Computed values

When La2IrPdCu (space group P4/nmm, #129) is calculated with r²SCAN, the volume-specific absorption cross-section σ_abs/V of a small sphere in H₂O (400–700 nm) is 13 μm²/μm³ and the volume-specific absorption cross-section σ_abs/V of a small sphere in H₂O (700–1350 nm) is 5.4 μm²/μm³.

We ran r²SCAN on Ba2Zn3Al (space group Cm, #8) and found that its volume-specific absorption cross-section σ_abs/V of a small sphere in H₂O (400–700 nm) is 21 μm²/μm³ and its volume-specific absorption cross-section σ_abs/V of a small sphere in H₂O (700–1350 nm) is 6.5 μm²/μm³.

We ran r²SCAN on EuPdTl2 (space group Cmcm, #63) and found that its volume-specific absorption cross-section σ_abs/V of a small sphere in H₂O (400–700 nm) is 18 μm²/μm³ and its volume-specific absorption cross-section σ_abs/V of a small sphere in H₂O (700–1350 nm) is 5.6 μm²/μm³.

We ran r²SCAN on Mg6AgSn5 (space group Cmmm) and found that its volume-specific absorption cross-section σ_abs/V of a small sphere in H₂O (400–700 nm) is 10 μm²/μm³ and its volume-specific absorption cross-section σ_abs/V of a small sphere in H₂O (700–1350 nm) is 1.5 μm²/μm³.